Relaxed structures from a DFT study of the reaction Te (adatom) + As (top layer) → Te (top layer) + As (adatom) (incorporation of an adatom) on clean Si(001)-2×1, with its top layer of As

They can include metastable forms and reference structures, such as a clean host or a free molecule. Learned potentials proposed many of the starting structures, and made any amorphous part.

A slab (As16H32Si96Te), relaxed in r2SCAN+rVV10 with the first 64 atoms held:
145
Lattice="15.3748 0 0 0 15.3748 0 0 0 22.5" pbc="T T F"
H 1.922 0.789 6
H 5.766 0.789 6
H 9.609 0.789 6
H 13.453 0.789 6
H 1.922 3.055 6
H 5.766 3.055 6
H 9.609 3.055 6
H 13.453 3.055 6
H 1.922 4.633 6
H 5.766 4.633 6
H 9.609 4.633 6
H 13.453 4.633 6
H 1.922 6.899 6
H 5.766 6.899 6
H 9.609 6.899 6
H 13.453 6.899 6
H 1.922 8.476 6
H 5.766 8.476 6
H 9.609 8.476 6
H 13.453 8.476 6
H 1.922 10.742 6
H 5.766 10.742 6
H 9.609 10.742 6
H 13.453 10.742 6
H 1.922 12.32 6
H 5.766 12.32 6
H 9.609 12.32 6
H 13.453 12.32 6
H 1.922 14.586 6
H 5.766 14.586 6
H 9.609 14.586 6
H 13.453 14.586 6
Si 1.922 1.922 6.968
Si 5.766 1.922 6.968
Si 9.609 1.922 6.968
Si 13.453 1.922 6.968
Si 1.922 5.766 6.968
Si 5.766 5.766 6.968
Si 9.609 5.766 6.968
Si 13.453 5.766 6.968
Si 1.922 9.609 6.968
Si 5.766 9.609 6.968
Si 9.609 9.609 6.968
Si 13.453 9.609 6.968
Si 1.922 13.453 6.968
Si 5.766 13.453 6.968
Si 9.609 13.453 6.968
Si 13.453 13.453 6.968
Si 0 1.922 8.327
Si 3.844 1.922 8.327
Si 7.687 1.922 8.327
Si 11.531 1.922 8.327
Si 0 5.766 8.327
Si 3.844 5.766 8.327
Si 7.687 5.766 8.327
Si 11.531 5.766 8.327
Si 0 9.609 8.327
Si 3.844 9.609 8.327
Si 7.687 9.609 8.327
Si 11.531 9.609 8.327
Si 0 13.453 8.327
Si 3.844 13.453 8.327
Si 7.687 13.453 8.327
Si 11.531 13.453 8.327
Si 3.888 0 9.685
Si 7.646 0 9.685
Si 11.575 0 9.683
Si 15.331 0 9.684
Si 3.887 3.836 9.668
Si 11.552 3.844 9.685
Si 15.343 3.837 9.669
Si 7.661 3.853 9.702
Si 3.888 7.687 9.686
Si 7.649 7.687 9.699
Si 11.562 7.687 9.69
Si 15.327 7.687 9.68
Si 3.887 11.539 9.668
Si 7.662 11.522 9.702
Si 11.552 11.53 9.685
Si 15.343 11.537 9.669
Si 1.922 0 10.933
Si 9.612 0 10.935
Si 1.932 3.834 10.922
Si 1.918 7.687 10.927
Si 1.933 11.541 10.922
Si 9.615 3.895 10.999
Si 9.608 7.687 10.973
Si 9.615 11.48 10.999
Si 5.75 3.832 11.133
Si 13.456 3.811 11.099
Si 13.447 7.687 11.14
Si 5.751 11.543 11.133
Si 13.456 11.564 11.099
Si 5.766 0 11.154
Si 13.452 0 11.151
Si 5.76 7.687 11.165
Si 1.922 1.921 12.231
Si 9.615 1.928 12.234
Si 1.931 5.757 12.211
Si 1.931 9.618 12.211
Si 9.615 13.446 12.234
Si 1.923 13.454 12.231
Si 9.64 5.823 12.355
Si 9.64 9.551 12.356
Si 13.44 5.71 12.487
Si 13.44 9.665 12.487
Si 5.765 1.923 12.569
Si 13.45 1.922 12.559
Si 5.724 5.736 12.553
Si 5.724 9.639 12.553
Si 5.765 13.452 12.569
Si 13.45 13.453 12.559
Si 0.129 9.701 13.65
Si 0.165 1.922 13.74
Si 3.671 1.922 13.747
Si 7.862 1.914 13.747
Si 0.129 5.675 13.65
Si 0.165 13.454 13.739
Si 3.671 13.452 13.747
Si 7.862 13.461 13.747
Si 11.365 1.926 13.751
Si 7.777 5.697 13.762
Si 3.645 5.768 13.775
Si 11.483 5.768 13.817
Si 3.644 9.606 13.775
Si 11.483 9.606 13.818
Si 7.777 9.679 13.762
Si 11.366 13.449 13.751
As 0.446 7.688 14.918
As 0.637 0 15.168
As 3.195 0 15.173
As 8.337 0 15.177
As 10.894 0 15.174
As 0.615 3.848 15.172
As 3.178 3.836 15.181
As 8.341 3.816 15.191
As 10.915 3.834 15.199
As 3.122 7.687 15.22
As 0.616 11.528 15.172
As 3.178 11.538 15.181
As 10.916 11.541 15.199
As 8.343 11.559 15.192
As 11.782 7.686 15.281
Te 7.733 7.688 15.372
As 13.837 7.685 16.48

A slab (As16H32Si96Te), relaxed in r2SCAN+rVV10 with the first 64 atoms held:
145
Lattice="15.3748 0 0 0 15.3748 0 0 0 22.5" pbc="T T F"
H 1.922 0.789 6
H 5.766 0.789 6
H 9.609 0.789 6
H 13.453 0.789 6
H 1.922 3.055 6
H 5.766 3.055 6
H 9.609 3.055 6
H 13.453 3.055 6
H 1.922 4.633 6
H 5.766 4.633 6
H 9.609 4.633 6
H 13.453 4.633 6
H 1.922 6.899 6
H 5.766 6.899 6
H 9.609 6.899 6
H 13.453 6.899 6
H 1.922 8.476 6
H 5.766 8.476 6
H 9.609 8.476 6
H 13.453 8.476 6
H 1.922 10.742 6
H 5.766 10.742 6
H 9.609 10.742 6
H 13.453 10.742 6
H 1.922 12.32 6
H 5.766 12.32 6
H 9.609 12.32 6
H 13.453 12.32 6
H 1.922 14.586 6
H 5.766 14.586 6
H 9.609 14.586 6
H 13.453 14.586 6
Si 1.922 1.922 6.968
Si 5.766 1.922 6.968
Si 9.609 1.922 6.968
Si 13.453 1.922 6.968
Si 1.922 5.766 6.968
Si 5.766 5.766 6.968
Si 9.609 5.766 6.968
Si 13.453 5.766 6.968
Si 1.922 9.609 6.968
Si 5.766 9.609 6.968
Si 9.609 9.609 6.968
Si 13.453 9.609 6.968
Si 1.922 13.453 6.968
Si 5.766 13.453 6.968
Si 9.609 13.453 6.968
Si 13.453 13.453 6.968
Si 0 1.922 8.327
Si 3.844 1.922 8.327
Si 7.687 1.922 8.327
Si 11.531 1.922 8.327
Si 0 5.766 8.327
Si 3.844 5.766 8.327
Si 7.687 5.766 8.327
Si 11.531 5.766 8.327
Si 0 9.609 8.327
Si 3.844 9.609 8.327
Si 7.687 9.609 8.327
Si 11.531 9.609 8.327
Si 0 13.453 8.327
Si 3.844 13.453 8.327
Si 7.687 13.453 8.327
Si 11.531 13.453 8.327
Si 3.888 0 9.686
Si 7.642 0 9.686
Si 11.579 0 9.681
Si 15.336 0 9.683
Si 3.857 3.848 9.694
Si 7.668 3.849 9.696
Si 11.547 3.839 9.671
Si 15.363 3.838 9.671
Si 3.882 7.687 9.693
Si 7.645 7.687 9.691
Si 11.569 7.687 9.68
Si 15.34 7.687 9.679
Si 3.857 11.527 9.694
Si 7.668 11.526 9.696
Si 11.548 11.536 9.671
Si 15.363 11.537 9.671
Si 1.924 0 10.939
Si 9.613 0 10.929
Si 9.61 7.688 10.95
Si 1.907 3.896 11.002
Si 9.623 3.892 10.997
Si 1.917 7.687 10.955
Si 1.907 11.479 11.002
Si 9.623 11.483 10.997
Si 13.457 0 11.147
Si 5.761 3.813 11.11
Si 13.455 3.774 11.052
Si 13.455 7.687 11.119
Si 5.761 11.562 11.111
Si 13.455 11.601 11.052
Si 5.764 0 11.16
Si 5.768 7.687 11.155
Si 1.92 1.929 12.237
Si 9.618 1.926 12.232
Si 1.92 13.446 12.237
Si 9.619 13.45 12.232
Si 1.898 5.835 12.345
Si 9.658 5.836 12.341
Si 1.898 9.54 12.345
Si 9.658 9.54 12.341
Si 13.459 5.667 12.402
Si 13.459 9.708 12.402
Si 5.738 5.708 12.508
Si 5.738 9.667 12.508
Si 5.759 1.924 12.574
Si 13.459 1.918 12.55
Si 5.76 13.451 12.574
Si 13.46 13.457 12.55
Si 0.164 1.928 13.745
Si 7.864 1.909 13.744
Si 11.376 1.922 13.739
Si 7.784 5.642 13.716
Si 0.007 5.766 13.742
Si 11.539 5.765 13.747
Si 0.007 9.608 13.742
Si 11.539 9.61 13.746
Si 7.784 9.734 13.716
Si 0.165 13.447 13.745
Si 7.865 13.467 13.744
Si 11.377 13.453 13.738
Si 3.665 1.932 13.761
Si 3.732 5.766 13.786
Si 3.732 9.608 13.786
Si 3.665 13.442 13.761
As 12.153 7.687 15.144
As 14.767 7.688 15.142
As 0.633 0 15.175
As 3.186 0 15.178
As 8.348 0 15.177
As 10.902 0 15.17
As 8.362 3.813 15.183
As 0.606 3.86 15.166
As 3.174 3.853 15.192
As 10.933 3.851 15.164
As 3.576 7.687 15.22
As 0.607 11.515 15.166
As 3.175 11.521 15.192
As 10.934 11.525 15.163
As 8.363 11.563 15.183
Te 7.769 7.688 15.351
As 5.515 7.689 16.636

A slab (As16H32Si96Te), relaxed in r2SCAN+rVV10 with the first 64 atoms held:
145
Lattice="15.3748 0 0 0 15.3748 0 0 0 22.5" pbc="T T F"
H 1.922 0.789 6
H 5.766 0.789 6
H 9.609 0.789 6
H 13.453 0.789 6
H 1.922 3.055 6
H 5.766 3.055 6
H 9.609 3.055 6
H 13.453 3.055 6
H 1.922 4.633 6
H 5.766 4.633 6
H 9.609 4.633 6
H 13.453 4.633 6
H 1.922 6.899 6
H 5.766 6.899 6
H 9.609 6.899 6
H 13.453 6.899 6
H 1.922 8.476 6
H 5.766 8.476 6
H 9.609 8.476 6
H 13.453 8.476 6
H 1.922 10.742 6
H 5.766 10.742 6
H 9.609 10.742 6
H 13.453 10.742 6
H 1.922 12.32 6
H 5.766 12.32 6
H 9.609 12.32 6
H 13.453 12.32 6
H 1.922 14.586 6
H 5.766 14.586 6
H 9.609 14.586 6
H 13.453 14.586 6
Si 1.922 1.922 6.968
Si 5.766 1.922 6.968
Si 9.609 1.922 6.968
Si 13.453 1.922 6.968
Si 1.922 5.766 6.968
Si 5.766 5.766 6.968
Si 9.609 5.766 6.968
Si 13.453 5.766 6.968
Si 1.922 9.609 6.968
Si 5.766 9.609 6.968
Si 9.609 9.609 6.968
Si 13.453 9.609 6.968
Si 1.922 13.453 6.968
Si 5.766 13.453 6.968
Si 9.609 13.453 6.968
Si 13.453 13.453 6.968
Si 0 1.922 8.327
Si 3.844 1.922 8.327
Si 7.687 1.922 8.327
Si 11.531 1.922 8.327
Si 0 5.766 8.327
Si 3.844 5.766 8.327
Si 7.687 5.766 8.327
Si 11.531 5.766 8.327
Si 0 9.609 8.327
Si 3.844 9.609 8.327
Si 7.687 9.609 8.327
Si 11.531 9.609 8.327
Si 0 13.453 8.327
Si 3.844 13.453 8.327
Si 7.687 13.453 8.327
Si 11.531 13.453 8.327
Si 3.905 0.003 9.671
Si 7.65 0 9.682
Si 11.573 0 9.675
Si 15.333 0.001 9.676
Si 11.519 3.832 9.659
Si 15.34 3.837 9.665
Si 3.843 3.852 9.696
Si 7.642 3.852 9.7
Si 3.868 7.686 9.706
Si 7.642 7.688 9.697
Si 11.576 7.689 9.697
Si 15.333 7.688 9.685
Si 3.899 11.538 9.671
Si 7.68 11.522 9.702
Si 11.581 11.526 9.692
Si 15.362 11.537 9.67
Si 1.938 0.029 10.898
Si 1.947 11.55 10.93
Si 9.615 15.364 10.931
Si 13.42 3.746 11.029
Si 1.883 3.916 10.989
Si 9.598 3.88 10.989
Si 1.898 7.711 10.977
Si 9.609 7.681 10.959
Si 9.641 11.471 10.996
Si 5.775 0.006 11.149
Si 5.733 3.842 11.134
Si 13.492 11.54 11.115
Si 5.774 11.551 11.129
Si 13.449 15.361 11.133
Si 5.757 7.694 11.167
Si 13.467 7.665 11.154
Si 1.929 1.943 12.204
Si 9.611 1.916 12.228
Si 9.633 13.436 12.232
Si 1.952 13.493 12.196
Si 9.599 5.813 12.335
Si 9.676 9.537 12.348
Si 1.958 9.647 12.259
Si 13.389 5.614 12.392
Si 1.81 5.839 12.354
Si 13.447 1.9 12.54
Si 13.537 9.643 12.526
Si 5.763 9.654 12.55
Si 13.467 13.452 12.544
Si 5.762 1.928 12.562
Si 5.691 5.745 12.558
Si 5.782 13.461 12.564
Si 0.174 1.88 13.704
Si 3.668 1.94 13.732
Si 7.858 1.902 13.74
Si 11.365 1.906 13.738
Si 15.292 5.557 13.747
Si 11.463 5.724 13.745
Si 11.388 13.435 13.744
Si 0.191 13.55 13.689
Si 3.687 13.489 13.732
Si 7.881 13.451 13.744
Si 7.755 5.689 13.76
Si 3.62 5.802 13.796
Si 3.706 9.645 13.782
Si 11.546 9.571 13.783
Si 7.822 9.67 13.757
Si 0.212 9.808 13.77
As 0.64 0.023 15.15
As 0.649 11.72 15.144
As 3.2 0.028 15.163
As 0.621 3.728 15.158
As 3.17 3.834 15.177
As 8.332 3.803 15.182
As 10.9 3.821 15.171
As 11.951 7.605 15.211
As 3.306 7.749 15.249
As 8.378 11.546 15.188
As 10.947 11.509 15.18
As 3.211 11.6 15.178
As 8.346 15.364 15.173
As 10.903 15.36 15.17
Te 7.855 7.68 15.369
As 14.413 6.796 15.588
As 0.85 8.486 15.658

A slab (As16H32Si96Te), relaxed in r2SCAN+rVV10 with the first 64 atoms held:
145
Lattice="15.3748 0 0 0 15.3748 0 0 0 22.5" pbc="T T F"
H 1.922 0.789 6
H 5.766 0.789 6
H 9.609 0.789 6
H 13.453 0.789 6
H 1.922 3.055 6
H 5.766 3.055 6
H 9.609 3.055 6
H 13.453 3.055 6
H 1.922 4.633 6
H 5.766 4.633 6
H 9.609 4.633 6
H 13.453 4.633 6
H 1.922 6.899 6
H 5.766 6.899 6
H 9.609 6.899 6
H 13.453 6.899 6
H 1.922 8.476 6
H 5.766 8.476 6
H 9.609 8.476 6
H 13.453 8.476 6
H 1.922 10.742 6
H 5.766 10.742 6
H 9.609 10.742 6
H 13.453 10.742 6
H 1.922 12.32 6
H 5.766 12.32 6
H 9.609 12.32 6
H 13.453 12.32 6
H 1.922 14.586 6
H 5.766 14.586 6
H 9.609 14.586 6
H 13.453 14.586 6
Si 1.922 1.922 6.968
Si 5.766 1.922 6.968
Si 9.609 1.922 6.968
Si 13.453 1.922 6.968
Si 1.922 5.766 6.968
Si 5.766 5.766 6.968
Si 9.609 5.766 6.968
Si 13.453 5.766 6.968
Si 1.922 9.609 6.968
Si 5.766 9.609 6.968
Si 9.609 9.609 6.968
Si 13.453 9.609 6.968
Si 1.922 13.453 6.968
Si 5.766 13.453 6.968
Si 9.609 13.453 6.968
Si 13.453 13.453 6.968
Si 0 1.922 8.327
Si 3.844 1.922 8.327
Si 7.687 1.922 8.327
Si 11.531 1.922 8.327
Si 0 5.766 8.327
Si 3.844 5.766 8.327
Si 7.687 5.766 8.327
Si 11.531 5.766 8.327
Si 0 9.609 8.327
Si 3.844 9.609 8.327
Si 7.687 9.609 8.327
Si 11.531 9.609 8.327
Si 0 13.453 8.327
Si 3.844 13.453 8.327
Si 7.687 13.453 8.327
Si 11.531 13.453 8.327
Si 7.65 0 9.682
Si 11.573 0 9.675
Si 15.333 -0.001 9.676
Si 3.899 3.837 9.671
Si 11.581 3.849 9.692
Si 15.362 3.837 9.67
Si 7.68 3.852 9.702
Si 3.868 7.689 9.706
Si 7.642 7.687 9.697
Si 11.575 7.686 9.697
Si 15.333 7.687 9.685
Si 3.844 11.523 9.696
Si 7.642 11.522 9.7
Si 11.519 11.543 9.658
Si 15.341 11.538 9.665
Si 3.906 15.372 9.67
Si 9.615 0.011 10.932
Si 1.947 3.824 10.93
Si 1.939 15.346 10.898
Si 9.641 3.903 10.996
Si 1.898 7.664 10.977
Si 9.609 7.694 10.959
Si 1.884 11.459 10.989
Si 9.599 11.495 10.989
Si 13.42 11.629 11.029
Si 13.449 0.014 11.133
Si 5.773 3.823 11.129
Si 13.492 3.836 11.115
Si 5.734 11.533 11.134
Si 5.775 15.369 11.15
Si 5.757 7.68 11.168
Si 13.466 7.71 11.154
Si 1.952 1.882 12.197
Si 9.633 1.939 12.232
Si 1.929 13.432 12.204
Si 9.611 13.459 12.229
Si 1.958 5.727 12.258
Si 9.676 5.837 12.347
Si 9.599 9.562 12.334
Si 1.81 9.535 12.354
Si 13.388 9.762 12.392
Si 13.467 1.923 12.544
Si 13.538 5.733 12.527
Si 13.447 13.475 12.54
Si 5.782 1.913 12.565
Si 5.763 5.721 12.55
Si 5.691 9.63 12.558
Si 5.762 13.447 12.562
Si 0.191 1.825 13.689
Si 3.686 1.885 13.733
Si 7.881 1.924 13.744
Si 11.388 1.939 13.744
Si 11.463 9.651 13.745
Si 15.292 9.816 13.747
Si 3.668 13.434 13.732
Si 0.173 13.494 13.704
Si 7.858 13.473 13.741
Si 11.365 13.469 13.738
Si 0.213 5.569 13.77
Si 3.706 5.728 13.781
Si 7.823 5.704 13.757
Si 11.545 5.804 13.783
Si 3.62 9.573 13.796
Si 7.756 9.686 13.76
As 0.648 3.656 15.145
As 8.347 0.01 15.173
As 10.903 0.014 15.17
As 3.211 3.774 15.179
As 8.379 3.828 15.189
As 10.948 3.865 15.18
As 3.308 7.624 15.249
As 11.948 7.769 15.209
As 3.17 11.54 15.178
As 0.621 11.646 15.157
As 8.333 11.572 15.183
As 10.902 11.553 15.171
As 3.199 15.347 15.164
As 0.639 15.351 15.151
Te 7.862 7.695 15.368
As 14.415 8.578 15.587
As 0.852 6.886 15.66

A slab (As16H32Si96Te), relaxed in r2SCAN+rVV10 with the first 64 atoms held:
145
Lattice="15.3748 0 0 0 15.3748 0 0 0 22.5" pbc="T T F"
H 1.922 0.789 6
H 5.766 0.789 6
H 9.609 0.789 6
H 13.453 0.789 6
H 1.922 3.055 6
H 5.766 3.055 6
H 9.609 3.055 6
H 13.453 3.055 6
H 1.922 4.633 6
H 5.766 4.633 6
H 9.609 4.633 6
H 13.453 4.633 6
H 1.922 6.899 6
H 5.766 6.899 6
H 9.609 6.899 6
H 13.453 6.899 6
H 1.922 8.476 6
H 5.766 8.476 6
H 9.609 8.476 6
H 13.453 8.476 6
H 1.922 10.742 6
H 5.766 10.742 6
H 9.609 10.742 6
H 13.453 10.742 6
H 1.922 12.32 6
H 5.766 12.32 6
H 9.609 12.32 6
H 13.453 12.32 6
H 1.922 14.586 6
H 5.766 14.586 6
H 9.609 14.586 6
H 13.453 14.586 6
Si 1.922 1.922 6.968
Si 5.766 1.922 6.968
Si 9.609 1.922 6.968
Si 13.453 1.922 6.968
Si 1.922 5.766 6.968
Si 5.766 5.766 6.968
Si 9.609 5.766 6.968
Si 13.453 5.766 6.968
Si 1.922 9.609 6.968
Si 5.766 9.609 6.968
Si 9.609 9.609 6.968
Si 13.453 9.609 6.968
Si 1.922 13.453 6.968
Si 5.766 13.453 6.968
Si 9.609 13.453 6.968
Si 13.453 13.453 6.968
Si 0 1.922 8.327
Si 3.844 1.922 8.327
Si 7.687 1.922 8.327
Si 11.531 1.922 8.327
Si 0 5.766 8.327
Si 3.844 5.766 8.327
Si 7.687 5.766 8.327
Si 11.531 5.766 8.327
Si 0 9.609 8.327
Si 3.844 9.609 8.327
Si 7.687 9.609 8.327
Si 11.531 9.609 8.327
Si 0 13.453 8.327
Si 3.844 13.453 8.327
Si 7.687 13.453 8.327
Si 11.531 13.453 8.327
Si 3.875 3.828 9.649
Si 11.566 0.003 9.693
Si 15.305 0.006 9.696
Si 7.65 3.842 9.685
Si 15.31 3.848 9.701
Si 11.562 3.853 9.713
Si 3.911 7.697 9.662
Si 7.673 7.68 9.697
Si 11.582 7.684 9.699
Si 15.364 7.695 9.666
Si 3.867 11.538 9.664
Si 7.653 11.527 9.685
Si 11.561 11.524 9.699
Si 15.325 11.533 9.683
Si 3.863 15.369 9.672
Si 7.639 15.372 9.681
Si 1.903 -0.001 10.931
Si 1.931 3.825 10.909
Si 1.962 7.703 10.912
Si 1.915 11.536 10.93
Si 9.599 15.362 10.944
Si 9.594 3.842 10.984
Si 9.631 7.655 10.992
Si 9.601 11.475 10.977
Si 5.741 3.803 11.094
Si 5.778 7.689 11.132
Si 13.5 7.752 11.118
Si 5.744 11.549 11.099
Si 5.741 15.345 11.116
Si 13.423 0.043 11.193
Si 13.434 3.889 11.208
Si 13.451 11.552 11.157
Si 2.157 5.759 12.145
Si 1.895 1.919 12.225
Si 1.938 9.615 12.223
Si 9.599 13.427 12.233
Si 1.906 13.455 12.229
Si 9.568 1.904 12.262
Si 9.601 5.745 12.341
Si 9.608 9.548 12.324
Si 5.708 1.878 12.506
Si 5.758 5.718 12.473
Si 13.747 5.881 12.515
Si 5.736 9.652 12.498
Si 5.743 13.439 12.547
Si 13.392 1.974 12.649
Si 13.481 9.637 12.575
Si 13.44 13.47 12.581
Si 0.438 5.777 13.603
Si 7.751 1.839 13.702
Si 3.659 1.907 13.72
Si 7.713 5.643 13.727
Si 3.791 5.757 13.743
Si 0.203 9.598 13.747
Si 3.697 9.624 13.723
Si 7.749 9.658 13.733
Si 7.831 13.428 13.729
Si 3.661 13.452 13.736
Si 0.16 1.946 13.76
Si 11.41 9.559 13.791
Si 11.341 13.427 13.757
Si 0.163 13.457 13.754
Si 11.253 1.926 13.851
Si 10.927 5.59 14.22
As 13.108 6.1 14.811
As 3.271 3.832 15.147
As 0.718 3.899 15.124
As 0.754 7.654 15.118
As 3.308 7.697 15.144
As 0.642 0.01 15.177
As 3.199 0 15.164
As 7.936 3.711 15.189
As 0.655 11.526 15.172
As 3.212 11.532 15.164
As 8.304 11.527 15.176
As 10.87 11.502 15.186
As 8.257 15.333 15.165
As 10.817 15.325 15.202
Te 7.501 7.656 15.318
As 11.241 7.677 15.343
As 10.429 3.649 15.473

A slab (As16H32Si96Te), relaxed in r2SCAN+rVV10 with the first 64 atoms held:
145
Lattice="15.3748 0 0 0 15.3748 0 0 0 22.5" pbc="T T F"
H 1.922 0.789 6
H 5.766 0.789 6
H 9.609 0.789 6
H 13.453 0.789 6
H 1.922 3.055 6
H 5.766 3.055 6
H 9.609 3.055 6
H 13.453 3.055 6
H 1.922 4.633 6
H 5.766 4.633 6
H 9.609 4.633 6
H 13.453 4.633 6
H 1.922 6.899 6
H 5.766 6.899 6
H 9.609 6.899 6
H 13.453 6.899 6
H 1.922 8.476 6
H 5.766 8.476 6
H 9.609 8.476 6
H 13.453 8.476 6
H 1.922 10.742 6
H 5.766 10.742 6
H 9.609 10.742 6
H 13.453 10.742 6
H 1.922 12.32 6
H 5.766 12.32 6
H 9.609 12.32 6
H 13.453 12.32 6
H 1.922 14.586 6
H 5.766 14.586 6
H 9.609 14.586 6
H 13.453 14.586 6
Si 1.922 1.922 6.968
Si 5.766 1.922 6.968
Si 9.609 1.922 6.968
Si 13.453 1.922 6.968
Si 1.922 5.766 6.968
Si 5.766 5.766 6.968
Si 9.609 5.766 6.968
Si 13.453 5.766 6.968
Si 1.922 9.609 6.968
Si 5.766 9.609 6.968
Si 9.609 9.609 6.968
Si 13.453 9.609 6.968
Si 1.922 13.453 6.968
Si 5.766 13.453 6.968
Si 9.609 13.453 6.968
Si 13.453 13.453 6.968
Si 0 1.922 8.327
Si 3.844 1.922 8.327
Si 7.687 1.922 8.327
Si 11.531 1.922 8.327
Si 0 5.766 8.327
Si 3.844 5.766 8.327
Si 7.687 5.766 8.327
Si 11.531 5.766 8.327
Si 0 9.609 8.327
Si 3.844 9.609 8.327
Si 7.687 9.609 8.327
Si 11.531 9.609 8.327
Si 0 13.453 8.327
Si 3.844 13.453 8.327
Si 7.687 13.453 8.327
Si 11.531 13.453 8.327
Si 3.888 0 9.684
Si 7.647 0 9.686
Si 11.576 0 9.684
Si 15.331 0 9.683
Si 3.875 3.837 9.67
Si 7.66 3.849 9.694
Si 11.564 3.847 9.692
Si 15.337 3.838 9.672
Si 3.884 7.687 9.683
Si 7.647 7.687 9.689
Si 11.57 7.687 9.693
Si 15.33 7.687 9.682
Si 3.875 11.538 9.67
Si 7.66 11.526 9.693
Si 11.564 11.527 9.692
Si 15.338 11.537 9.672
Si 1.922 0 10.931
Si 9.613 0 10.937
Si 1.92 3.842 10.931
Si 1.919 7.687 10.933
Si 1.92 11.533 10.931
Si 9.613 3.881 10.984
Si 9.604 7.687 10.958
Si 9.613 11.494 10.984
Si 5.751 3.819 11.117
Si 13.466 3.828 11.125
Si 5.764 7.687 11.147
Si 13.466 11.546 11.125
Si 5.75 11.556 11.117
Si 5.766 0 11.151
Si 13.454 0 11.153
Si 13.457 7.687 11.151
Si 1.922 1.921 12.227
Si 9.617 1.927 12.237
Si 1.916 5.764 12.226
Si 1.916 9.611 12.227
Si 9.618 13.448 12.238
Si 1.922 13.454 12.227
Si 9.633 5.811 12.323
Si 9.633 9.564 12.322
Si 5.719 5.726 12.518
Si 13.47 5.733 12.53
Si 5.719 9.649 12.518
Si 13.47 9.642 12.529
Si 5.764 1.92 12.567
Si 13.455 1.923 12.564
Si 5.764 13.455 12.566
Si 13.455 13.452 12.564
Si 0.171 1.922 13.741
Si 3.671 1.921 13.742
Si 7.86 1.914 13.746
Si 7.77 5.634 13.714
Si 0.164 5.763 13.736
Si 3.662 5.758 13.74
Si 0.164 9.613 13.735
Si 3.662 9.616 13.741
Si 7.77 9.741 13.713
Si 0.172 13.453 13.741
Si 3.671 13.453 13.742
Si 7.86 13.461 13.746
Si 11.368 1.934 13.754
Si 11.451 5.771 13.791
Si 11.45 9.603 13.791
Si 11.368 13.44 13.755
As 0.643 0 15.168
As 3.199 0 15.169
As 8.335 0 15.175
As 10.893 0 15.172
As 0.64 3.845 15.167
As 3.197 3.842 15.17
As 8.341 3.816 15.201
As 10.895 3.85 15.2
As 0.631 7.688 15.16
As 3.201 7.687 15.161
As 11.702 7.687 15.228
As 0.64 11.531 15.167
As 3.197 11.533 15.171
As 10.894 11.523 15.201
As 8.341 11.559 15.201
Te 7.624 7.689 15.334
As 9.812 7.693 16.701
